Calculated properties

r2SCAN+rVV10 predicts that the (210) surface of Nb3Ir (Pm-3n) has a work function of 4.2 eV.
r2SCAN meta-GGA gives intermetallic Mg2In5 (51-1) (C2/c, monoclinic) a work function of 3.9 eV.
r2SCAN meta-GGA predicts that the (101) surface of ZrIr (Cmcm) has a work function of 3.9 eV.
r2SCAN meta-GGA predicts that the (100) face of palladium aluminum silicide Pd5Al2Si (Pbam, orthorhombic) has a work function of 4.5 eV.
r2SCAN meta-GGA gives intermetallic HfIr2 (100) (Cmmm, orthorhombic) a work function of 4.8 eV.
r2SCAN meta-GGA gives the (010) surface of Ni2HfGe (Cmcm) (no spin) a work function of 4.9 eV.
r2SCAN+rVV10 gives the (131) surface of La3N2 (C2/m) a work function of 2.6 eV.
r2SCAN meta-GGA predicts that the (102) surface of TaMnPt2 (P4/mmm) has a work function of 4.8 eV.